Simulation summary

We ran r2SCAN ΔSCF on arsenic at the zinc position (As_Zn) in wurtzite zinc oxide [P63mc, No. 186] (charge +1, atom: As with 3 O at 1.84 Å, part of the defect) (remark: such values missed their lab check) and found that its As 3d core-level binding energy shift relative to substitutional As on the Zn site in charge state +3 is -2.10 eV, its As 3d initial-state CLS vs. As_Zn (q = +3) is -2.36 eV and its final-state screening term in ΔE_B(As 3d) relative to As_Zn(q = +3) is 0.26 eV.

When Li2RhGa [F-43m, No. 216] (structure optimized with r2SCAN) is calculated with r2SCAN+SOC + Boltzmann transport with a constant mean free path (remark: not checked against measurements), the [ρ(B) − ρ(0)]/ρ(0) (orbital, B ⊥ J, mean of three axes, Bλ = 100 T nm) is 0.56 %, the [ρ(B) − ρ(0)]/ρ(0) (orbital, B ⊥ J, mean of three axes, Bλ = 1000 T nm) is 20 %, the orbital magnetoresistance with field parallel to current (average of three axes, B times mean free path = 100 T nm) is 0.20 % and the orbital magnetoresistance with field parallel to current (average of three axes, B times mean free path = 1000 T nm) is 5.3 %.